We ran r2SCAN+rVV10 on the band of the bend of OH bonded to Si (mixed with the Si-O stretch of OH bonded to Si; motion of the slab's own bonds; 2 modes per cell) at the reacting site before the step O-H* + SiMe3(NMe2) → O-SiMe3* + HNMe2 on SiO2(101) (α-cristobalite, 4.9 single silanols/nm²) (slab model with a cell area of 1.6 nm²) and found that its assigned motion's contribution to the vibrational band is 60 %.